Q: What does LAK on r2SCAN geometries give for an In atom (neighbours O at 2.04, 2.09, 2.12, 2.14 and 2.31 Å; nearest metal Zn at 2.92 Å; 4.61 Å from the defect) at an O vacancy (charge +1; the missing O was bonded to 2 Ga and 1 Zn; nearest metals Ga at 1.7 Å, Ga at 2.2 Å, Ga at 3.1 Å, Zn at 3.3 Å and Zn at 3.4 Å) in amorphous In-Ga-Zn oxide (In:Ga:Zn = 1:1:2) (remark: not checked against measurements; a learned potential made the glass; the isotropic part lacks core polarization; this form is never the stable one in HSE06)?
A: The isotropic hyperfine interaction with the indium-115 nucleus is 158 MHz, the ¹¹⁵In hyperfine coupling tensor principal component (smallest in magnitude) is 154 MHz, the principal ¹¹⁵In hyperfine coupling constant of intermediate magnitude is 155 MHz and the largest-magnitude eigenvalue of the In-115 hyperfine matrix is 164 MHz.

Task: estimate the optB88-vdW//r2SCAN+rVV10 result for bis(2,4-dimethylpentadienyl)ruthenium adsorbed on bare cubic TaN(100), distorted (1.54 nm² cell) (remark: not checked against measurements; includes a rearrangement of the surface; its electronic state is in doubt; the adsorbed molecule has a nearly broken bond; the ideal slab's distortion is peculiar to this cell).
Answer: energy of molecular adsorption, with negative values meaning bound -4.24 eV